Simulation summary

We ran DFT-r2SCAN on a (1 0 0)-oriented surface of In3Ru (space group P42/mnm) (7.0 Å thick film) and found that its γ_surf is 1.5 J/m².